[r²SCAN] CuNi₂Co (R3̄m, rhombohedral): CIE L* = 84, CIELAB red-green coordinate a* = 2, CIELAB b* = 2, colour coordinate C* (CIELAB) = 3
[r²SCAN] NbScAs (Pnma, orthorhombic): average interband ε₂ between 800 and 2500 nm = 26
[r²SCAN] In4GeS4 (Pa-3): density of states effective mass for electrons = 0.17 m₀, electron effective density of states (Nc) at 300 K = 1.7e+18 cm⁻³, energy separation between the two lowest conduction bands = 0.97 eV, effective hole mass = 1.3 m₀, hole density-of-states effective mass = 2.7 m₀, effective density of states in the valence band at 300 K = 1.1e+20 cm⁻³
[r²SCAN+rVV10] RhPtTe₄ (P2/m, monoclinic): elastic tensor component C46 = 10.4 GPa